First-principles data

Formula & Case & Method & Remark & BE(Pd 3d5/2) relative to the Fermi edge with single-line experimental calibration [eV] & Pd 3d5/2 binding energy shift relative to the substrate peak [eV] \\
\hline
bare Pd(111) & surface Pd atom (bonded to 9 Pd, and to Si of the adsorbate; level with the adsorbate-free surface's top heavy atom; one of 2 alike) beside reacted SiH2I2 (split into SiH (on Pd), H (on Pd) and 2 × I (on Pd)), coverage 0.95 per nm² & RPBE ΔSCF on r2SCAN+rVV10 geometries & its lab check passed, but had no case like this; other products may be lower & 335.76 & 0.67 \\